First-principles data

Within r2SCAN+rVV10, one monolayer of Ge<sub>2</sub>SSe in the SnS structure type, oriented with Ge,S above and Ge,Se below (homogeneous ferroelectric switching, lattice constants fixed, s the path length over all atoms) (remark: not checked against measurements) is found to have an off-centre displacement of the metal atoms along the armchair axis at s = 0.23 Å of 0.51 angstrom, an off-centre displacement of the metal atoms along the armchair axis at s = 0.44 Å of 0.36 angstrom, an off-centre displacement of the metal atoms along the armchair axis at s = 0.71 Å of 0.16 angstrom, an off-centre displacement of the metal atoms along the armchair axis at s = 0.9 Å of 0.05 angstrom, an off-centre displacement of the metal atoms along the armchair axis at s = 1.12 Å of -0.05 angstrom and an off-centre displacement of the metal atoms along the armchair axis at s = 1.35 Å of -0.19 angstrom.